Crystal & Space group & System & Theory & Result \\
\hline
Cs2SrSb4O12 & R-3 & - & r²SCAN+rVV10 & calculated energy band gap 3.55 eV \\
Cr3Sb5O16 & C2/c & - & r²SCAN+U & bulk modulus B 176 GPa \\
Be$_{2}$Cu$_{2}$Ni & #127 & - & r2SCAN & net spin moment 0.00 μ_B/atom \\
Hf$_{8}$KC$_{2}$N$_{8}$ & #10 & no spin & r2SCAN & calculated density 9.96 g/cm3; cohesive energy (E$_{coh}$) 7.15 eV atom⁻¹; total DOS at the Fermi energy 0.116 per eV per atom \\
GaScB & #187 & - & r2SCAN & V/N 15.1 Å³ per atom \\
GdSnI8O23Cl & P1 & - & r²SCAN+rVV10 & modulus of rigidity (G) 20 GPa; tensile modulus 52 GPa \\
Cr$_{3}$Fe$_{2}$O$_{12}$ & #148 & - & r²SCAN+U+rVV10 & largest local moment 3.97 μ_B; μ$_{0M}$ 0.00 T; energy change from FM to the most stable non-FM ordering -10.3 meV per magnetic atom \\
Ni3Pt7 & C2/m & - & r2SCAN & V/N 14.1 Å³ per atom \\